Computed values

With r²SCAN, we obtain for Ag3 Li1 S8 Sc4 in R-3m, #166 an incompressibility of 76 GPa.
With r²SCAN, we obtain for Co1 N5 Y4 in Immm, #71 an incompressibility of 178 GPa.
With r²SCAN, we obtain for Hg1 S4 Se4 Zn7 in P-42m, #111 an incompressibility of 69 GPa.
Calculations on As1 S3 Tl3 in P213, #198 with r²SCAN+rVV10 yield an incompressibility of 27 GPa.
Calculations on Ba1 Ir2 Si2 in P21/c, #14 with r²SCAN yield an incompressibility of 129 GPa.
With r²SCAN+rVV10, we obtain for Ag3 H3 Pd4 in R-3m, #166 an incompressibility of 144 GPa.
Calculations on NiCo2(AsO4)2 in P21/c with r²SCAN+U yield an incompressibility of 95 GPa.
Calculations on Ba4 La1 O4 in I4/m, #87 with r²SCAN yield an incompressibility of 49 GPa.